Simulation summary

With r²SCAN, we obtain for Ruddlesden–Popper Sr₃V₂O₇ (space group I4/mmm, No. 139) (remark: the magnetic order is undecided) a largest site-resolved magnetic moment of 0.81 μB, a saturation magnetization of 0.16 T, an absolute spin polarisation at the Fermi level of 100 % and an energy advantage of parallel spin alignment over the best alternative arrangement of 0.0 meV per magnetic atom.
With r2SCAN+U, we obtain for cubic Ni₆CrO₈ (space group Fm-3m, No. 225) (remark: the magnetic order is undecided) a largest site-resolved magnetic moment of 1.73 μB, a saturation magnetization of 0.16 T and an energy advantage of parallel spin alignment over the best alternative arrangement of -82 meV per magnetic atom.